With r2SCAN with HSE06 band edges, we obtain for the Si interstitial in ordered Hf0.5Zr0.5O2 (space group #4) (atomically ordered alloy, growth limit most favourable to defect formation, silicon chemical potential of -0.02 eV measured from the element) (remark: a lower state may be missing; the guest may have taken a host atom's site; not checked against measurements) a defect formation energy of the -4 charge state for E_F at the valence band edge of 25.62 eV.